{"compound": "encounter complex for gas-phase conversion of YCl3 and AlH(CH3)2 into YHCl2 and Al(CH3)2Cl by ligand exchange", "system": "spin multiplicity 1", "method": "ωB97X-D3(BJ)", "Y-Cl distance (bond that the reaction breaks) [Å]": 2.56, "Y-Cl Mayer bond order (bond that the reaction breaks)": 0.62, "Al-H distance (bond that the reaction breaks) [Å]": 1.58, "Al-H Mayer bond order (bond that the reaction breaks)": 0.96, "Y-H distance (bond that the reaction forms) [Å]": 4.31, "Y-H Mayer bond order (bond that the reaction forms)": 0.00}